At the PBEsol ΔSCF on r²SCAN+rVV10 geometries level, a Ta atom (bonded to 5 Br) of gaseous tantalum pentabromide (TaBr5) (molecule in vacuo) (remark: its lab check passed, but lacked some of these elements; less sure for a transition metal in a compound) shows a core-level Ta 4f7/2 binding-energy shift (relative to Ta bonded to 5 Cl in gaseous TaCl5) of -0.65 eV.

At the rev-vdW-DF2 level, dissociation of adsorbed CH3NH into adsorbed CH2NH and an adsorbed H atom on Al-terminated γ-TiAl(110) (remark: not checked against measurements) shows a reaction energy (each species adsorbed separately) of 0.26 eV.

At the RPBE level, Mo self-diffusion along the coincidence interface of Mo(110) with N-terminated WC-type TaN(0001) (matched at 15:14 surface cells, rotated by 0.4°, TaN strained by 1.4% and -0.7%) (remark: the same calculation in r2SCAN missed its lab check; an idealized interface) shows an activation energy including any defect formation (along [-111]) of 3.78 eV and an activation energy including any defect formation (along [1-12]) of 3.05 eV.

At the r²SCAN ΔSCF level, a Ga atom (neighbours O at 1.83, 1.85, 1.89 and 1.90 Å; nearest metal Ga at 2.66 Å; 2.74 Å from the defect) at an O vacancy (charge +2; the missing O was bonded to 1 In, 2 Ga and 1 Zn; nearest metals In at 2.4 Å, Ga at 2.5 Å, Zn at 2.5 Å, Ga at 2.7 Å and Ga at 3.3 Å) in InGaZnO4 (amorphous, low density, 5.53 g/cm³) (remark: not checked against measurements; a learned potential made the glass; without the cell's charged background, about 0.2 eV higher per unit of positive charge) shows a core-level Ga 2p binding-energy shift (relative to its element's mean in the defect-free film) of 0.41 eV.

At the transition-state theory on optB88-vdW//r²SCAN+rVV10 level, MoCl5 adsorbed on a full inhibitor layer of ethanol (bound by EtOH + OH* → C2H5O* + H2O; 5.6 per nm²), less one molecule per cell, on Cu2O(100) slab with 5.6 bridge-bonded OH per nm² (native Cu oxide model) (surface cell area 1.43 nm²) (remark: not checked against measurements; with estimated vibrations) shows a Arrhenius activation energy of molecular desorption (400 °C) of 1.37 eV, a log10 of the rate constant of molecular desorption in s⁻¹ (250 °C) of 4.2, a log10 of the rate constant of molecular desorption in s⁻¹ (400 °C) of 7.2 and a log10 of the rate constant of molecular desorption in s⁻¹ (550 °C) of 9.1.

According to HSE06 on r²SCAN geometries, a Zn atom (neighbours O at 1.89, 1.99 and 2.01 Å; nearest metal Ga at 2.91 Å; 1.77 Å from the defect) at an O vacancy (charge +1; the missing O was bonded to 2 Ga and 1 Zn; nearest metals Zn at 1.8 Å, Ga at 1.9 Å, Ga at 2.3 Å, Ga at 2.9 Å and Ga at 3.6 Å) in amorphous 1:2:1 indium-gallium-zinc oxide (remark: not checked against measurements; a learned potential made the glass; the isotropic part lacks core polarization; this form is never the stable one in HSE06) has an isotropic ⁶⁷Zn hyperfine coupling of 121 MHz, a principal ⁶⁷Zn hyperfine value (smallest in size) of 111 MHz, a principal ⁶⁷Zn hyperfine value (middle in size) of 115 MHz and a principal ⁶⁷Zn hyperfine value (largest in size) of 138 MHz.

According to scalar-relativistic LDA, a free pair of neutral chromium and xenon atoms (pair energy minus the sum of the isolated-atom energies, lowest state found) (remark: not checked against measurements) has an interaction energy (1.3 Å apart) of 51.58 eV, an interaction energy (1.4 Å apart) of 34.59 eV, an interaction energy (1.5 Å apart) of 23.32 eV, an interaction energy (1.6 Å apart) of 15.74 eV, an interaction energy (1.8 Å apart) of 7.146 eV and an interaction energy (2 Å apart) of 3.287 eV.

According to ωB97M-V//ωB97X-D3(BJ), the gas-phase dissociation SbH2(NMe2)⁻ → SbH2⁻ + NMe2 (remark: not checked against measurements; the ion is at best metastable) has a dissociation energy at 0 K of 0.46 eV.